Simulation summary

FeBi2 (space group I4/mcm)
functional: rMS-RPBEl
D(E) averaged from about 0.4 eV below to about 0.4 eV above E_F: 0.677 states/eV per atom
spin polarisation near the Fermi level: -46.38 %
largest on-site spin moment: 2.640 μB